Calculated properties

Calculations on a Ga vacancy near the SiO$_{2}$/Al$_{0.25}$Ga$_{0.75}$N interface, polar faces (5.8 Å deep in Al$_{0.25}$Ga$_{0.75}$N, measured from interface 1 (metal-polar (0001) face of Al$_{0.25}$Ga$_{0.75}$N against SiO$_{2}$), 4 N neighbours) with r²SCAN (remark: one site in one model; a metastable level in HSE06; a broken-symmetry spin state; the same calculation in HSE06 missed its lab check) yield a defect transition level (+1/0) above E$_{V}$ of Al$_{0.25}$Ga$_{0.75}$N of 0.25 eV.